DFT results

[ωB97M-V/SMD//B3LYP-D4] aqueous reaction HF + Si(OH)3(Si(OH)3) → SiH(OH)3 + SiF(OH)3, undissociated solutes at 1 mol L⁻¹ in pure water, no explicit solvent molecules (remark: checked against only a few measurements; the continuum hydrates HF too weakly): Δ_rG(25 °C) = -177.5 kJ/mol, E_el(products) − E_el(reactants) = -167.4 kJ/mol
[PBEsol on HSE06 geometries] α-aluminum oxide, Si–Zr complex (Si_Al–Zr_Al), charge -1, spin 1/2, about C1 symmetry, nucleus: Zr with 6 O at 2.10 to 2.23 Å, part of the defect and with the most spin (remark: hardly checked against measurements for such a metal; this charge is never the stable one; the orbital term is left out, and may be large; the isotropic part lacks core polarization): anisotropic component (A∥ − A_iso)/2 of the ⁹¹Zr hyperfine tensor = -19.2 MHz
[harmonic transition-state theory on RPBE//rev-vdW-DF2] reaction Al(iPr-amd)(C2H5)2* → Al(iPr-amd)(C2H5)* + C2H5* on Al/Cu-terminated θ-CuAl2(101), iPr-amd: N,N'-diisopropylacetamidinate (remark: the reactant is unbound in this method, so this means little): log10 of the rate constant of the forward reaction in s⁻¹ at 200 °C = 8.0, log10 of the rate constant of the forward reaction in s⁻¹ at 300 °C = 8.8, log10 of the rate constant of the forward reaction in s⁻¹ at 400 °C = 9.4
[DFT-r2SCAN] Al3Ti (I4/mmm), free-standing 1.37 nm thick (112) film, D022 structure, 6 atomic layers (remark: magnetic here, unlike the bulk, perhaps spuriously): relaxed interlayer distance between layers 1 and 2 from the top = 2.275 angstrom, relaxed interlayer distance between layers 2 and 3 from the top = 2.291 angstrom, relaxed interlayer distance between layers 3 and 4 from the top = 2.281 angstrom
[RPBE] N₂H₄ on the unpassivated, Ti-terminated (111) surface of TiN, coverage 1.08 per nm², reacted: split into 2 × NH2 (on Ti), 1 N-N bond opened (remark: the same calculation in r2SCAN+rVV10 missed its lab check; the slab's magnetism is unchecked; other products may be lower): E_ads for reactive adsorption from the gas phase (negative if exothermic) = -4.61 eV
[rev-vdW-DF2] Hf substituting for one Si atom 2.7 Å below the Si-terminated (101̄1) surface of MoSi₂ in its hexagonal form: Hf height above the topmost atoms of the clean surface = -2.68 angstrom, distance of Hf from the ideal lattice position = 0.10 angstrom, distance between Hf and the closest Mo atom = 2.67 angstrom, distance between Hf and the closest Si atom = 2.70 angstrom, net charge on hafnium (Bader partitioning) = 1.19 e, maximum relaxation distance of any host atom = 0.28 angstrom
[DD-r2SCAN + one-dimensional multiphonon theory with HSE06 coupling] 4H-silicon carbide, Sc–vacancy complex (Sc_Si–Va_C), C_h–Si_k site pair, total magnetization 0 μ_B (q = +1) and 1 μ_B (q = 0) (remark: other routes probably dominate; such values missed their lab check badly, and real capture can be far faster): direct multiphonon hole capture cross-section at room temperature, charge state 0 = 8.1e-21 cm²
[DFT-r2SCAN] Sn at the [12̄10](202̄1) STGB in hcp Ru (tilt axis [12̄10], boundary plane (202̄1)), solute coverage of one atom per 0.72 nm² (remark: not checked against measurements; the host has moments that may be an artifact): E_seg^FS (substitutional site in bulk Ru → most stable site on either fracture surface, negative = bound) = -2.74 eV